Calculated properties

At the HSE06 hybrid DFT level, Ni2SmSi2 [No. 139] shows an electronic density of states near the Fermi level (within about 0.4 eV) of 0.575 states/eV per atom, a spin polarization around the Fermi energy of 60.82 % and a largest single-site spin moment (m_max) of 5.670 μB.